First-principles data

## gas-phase reaction MoOF4 + HOSiH2OSiH2OH → Mo(OSiH2OSiH2OH)(OH)F4, second reactant: a molecular model of a pair of neighbouring silanols; surface modeled: silica
transition-state theory with Eckart tunneling on ωB97M-V//ωB97X-D3(BJ) (ωB97X-V for some structures) results
remark: not checked against measurements; a proton relay through the neighboring OH wasn't searched, and can be far lower
log₁₀ of the rate coefficient in cm³ molecule⁻¹ s⁻¹ at 100 °C in the high-pressure limit: -27.1
log₁₀ of the rate coefficient in cm³ molecule⁻¹ s⁻¹ at 200 °C in the high-pressure limit: -24.8
log₁₀ of the rate coefficient in cm³ molecule⁻¹ s⁻¹ at 300 °C in the high-pressure limit: -23.2
log₁₀ of the rate coefficient in cm³ molecule⁻¹ s⁻¹ at 400 °C in the high-pressure limit: -22.1

## metathesis reaction TiI₄ + Si₂H₆ → TiHI₃ + SiH₃SiH₂I in the gas phase
transition-state theory with Eckart tunneling on CCSD(T)//ωB97X-D3(BJ) results
remark: not checked against measurements; its basis overbinds saddles with such heavy atoms, so the barrier is probably too low
log₁₀ of the rate coefficient in cm³ molecule⁻¹ s⁻¹ at 100 °C in the high-pressure limit: -29.4
log₁₀ of the rate coefficient in cm³ molecule⁻¹ s⁻¹ at 200 °C in the high-pressure limit: -26.3
log₁₀ of the rate coefficient in cm³ molecule⁻¹ s⁻¹ at 300 °C in the high-pressure limit: -24.1
log₁₀ of the rate coefficient in cm³ molecule⁻¹ s⁻¹ at 400 °C in the high-pressure limit: -22.6